First-principles data

When the reaction P=O + H2O → P(OH)-OH of one molecule with one P=O bond in amorphous Si28B6P4O75 (BPSG, 3 B : 2 P : 14 Si) (at a representative 1.45 Å P=O bond, attack at the P of the PO₄ unit with bonds of 1.45, 1.56, 1.57 and 1.61 Å, double-bond O linked to 1 P) is calculated with r2SCAN on r2SCAN+rVV10 geometries (remark: barely checked against measurements; the glass is a bond-switching model; probably about 0.2 eV too low, to judge by coupled cluster on molecules), the barrier height ΔE‡ relative to the infinitely separated molecule and glass is 1.01 eV and the activation energy E_a from the lowest-energy pre-reaction state at the bond is 1.52 eV.